Calculated properties

- Cu2 In2 Mg3 (P2/m, no. 10): DFT-PBEsol theoretical E$_{g}$ 0.00 eV
- Ba1 Cu8 P4 (P-1, no. 2), Au dopant on a Cu site (11-fold site), 1 in every 16 substituted: DFT-PBEsol mean density of states in a window of roughly ±0.4 eV centred on E$_{F}$ 0.327 states/eV per atom
- Al1 Ga3 O10 Si2 (Cm, no. 8): DFT-PBEsol ΔH$_{f}$ -2.37 eV atom⁻¹
- Sr2CaMg3 (P4/mmm), (110) surface, 11.5 Å film: HSEsol (remark: doubtful: it includes the strain energy of another functional's geometry) E$_{surf}$ 0.54 J m-2